Simulation summary

formula & symmetry & functional & bulk modulus [GPa] \\
\hline
SSeTe2Zn4 & P-42m & Stillinger-Weber (force field) & 82 \\